{"compound": "La2Y2SnGeO", "space_group": "Cmcm", "method": "r2SCAN", "E_form [eV atom⁻¹]": -1.59}